{"compound": "ordered CdS0.75Se0.25(010) slab", "space_group": "Cm", "system": "t_film = 8.5 Å", "method": "PBE+D3", "surface energy [J/m²]": 0.52}
{"compound": "TaSiAs(100) slab", "space_group": "P4/nmm", "system": "t_film = 8.7 Å", "method": "DFT (LDA)", "remark": "doubtful: it includes the strain energy of another functional's geometry", "surface energy [J/m²]": 2.30}